Computed values

When the reaction O2* → 2 O* on Ru(0001) precovered with 11.8 O per nm² (1.02 nm² cell) is calculated with rev-vdW-DF2 (remark: this method missed its lab check on clean surfaces' barriers), the activation barrier from the adsorbed reactant is 0.16 eV and the reverse activation barrier from the separately adsorbed products is 2.82 eV.